Computed values

Within HSE06 hybrid DFT, Mg2Sc2O5 (space group Cmcm) is found to have a theoretical E$_g$ of 5.4 eV. Mn$_3$FeRh$_4$PdHg$_3$ (space group Pmm2, orthorhombic) was studied in r2SCAN meta-GGA, where its theoretical E$_g$ equals 0.0 eV. Within r2SCAN meta-GGA, FeB (space group I41/amd) is found to have a theoretical E$_g$ of 0.0 eV. As measured, FeB (Pnma) has a band gap of 0 eV (a metal, no gap). AlTaO4 (space group C2/m) was studied in r2SCAN+rVV10, where its theoretical E$_g$ equals 4.6 eV.